DFT results

[LAK with a full core hole on r²SCAN geometries] InGaZnO₄ in the amorphous phase, O atom (neighbours Ga at 1.93 Å (which has 6 O), Zn at 1.94 Å (5 O), In at 2.07 Å (5 O)), defect-free, quenched sample 5, 1 eV broadening, energy scale calibrated to ZnO's measured peak (remark: such values missed their lab check; a learned potential made the glass): O K-edge absorption threshold (taken at a cross-section of 0.25 Mb) = 531.53 eV, spectral centroid Ec of the oxygen K-edge absorption in the range 528 to 548 eV = 538.66 eV, O K-edge XANES peak energy (peak 1 of 3) = 534.4 eV, absorption peak position E_peak at the O K edge (peak 2 of 3) = 540.6 eV, O K-edge XANES peak position (peak 3 of 3) = 546.3 eV